Simulation summary

cubic Tl3Pu (#221), +4.5% biaxial strain in the (111) plane / LDA (VWN) / total magnetic moment per atom 0.00 μB per atom